Computed values

Within MACE-MPA-0+D3(BJ) (machine-learned potential), monoclinic Ca₄O₄Br₃Cl in Cm is found to have a bulk modulus of 25 GPa.
Within DFT-r2SCAN, trigonal KMgBiBr₆ in P312 (remark: doubtful) is found to have a mean electron mass of 1.03 m_e.
orthorhombic ZrSn₂ in Cmcm was studied in DFT-HSE06, where its energy of formation equals -0.45 eV/atom.
Within LDA (VWN), Pb2Si3C3 in Pm is found to have a density of states within about 0.2 eV of the Fermi level of 0.289 states/eV per atom.
monoclinic Pt₂S₃Se in Pm was studied in TPSS (remark: doubtful: it includes the strain energy of another functional's geometry), where its energy of formation equals -0.28 eV/atom.
orthorhombic Zr₃Ir₂NiZnAl₂ in Amm2 was studied in MACE-MPA-0 (machine-learned potential), where its bulk modulus equals 141 GPa.
orthorhombic InAlAsSb in P222₁ was studied in DFT-r2SCAN (remark: without LO-TO splitting), where its top optical phonon equals 330 cm-1.
orthorhombic ZrRh in Pnma (using the ZrAl cell parameters) was studied in DFT-PBEsol, where its phonon-limited resistivity at 300 K equals 48.2 μΩ cm.
orthorhombic MoCu in Pmmn (using the TaCu cell parameters) was studied in DFT-PBEsol, where its density of states within about 0.2 eV of the Fermi level equals 0.826 states/eV per atom, its mean Fermi velocity equals 3.285 10⁵ m/s, its Drude plasma energy (mean over directions) equals 4.728 eV and its resistivity times mean free path, ρλ (mean over directions) equals 9.293 10⁻¹⁶ Ω m².
cubic Sr₄Se₃S in Pm-3m was studied in DFT-PBEsol, where its energy of formation equals -2.09 eV/atom.
Within DFT-PBEsol, rhombohedral AlB₆N₄P₃ in R3m is found to have an energy of formation of -0.51 eV/atom.
Cu2ZnSiSe2Te2 in Fmm2 was studied in DFT-PBEsol, where its volume equals 23.3 Å³/atom.
tetragonal Fe₄Cu₅ in I4/mmm was studied in DFT-HSE06 (remark: doubtful: it relaxed to a cell whose proportions differ from the given one's by over 8%), where its volume equals 12.5 Å³/atom.
CsNa2P in R3m was studied in revTPSS (remark: doubtful: the gap is so narrow that the bands may be crossed or inverted), where its calculated band gap equals 0.13 eV.
Within BEEF-vdW, tetragonal Cr₃WCu₄Al₄ in I4mm is found to have a density of states within about 0.4 eV of the Fermi level of 0.481 states/eV per atom and an energy of mixing from CrCuAl and WCuAl in the P4/nmm structure of 11.80 meV/atom.
Within BLYP, AlPO4 in F-43m (on the lattice of AlVO4) is found to have a calculated band gap of 3.73 eV. Experiment gives unstrained AlPO4 (phase not stated) an optical gap of 8.1 eV.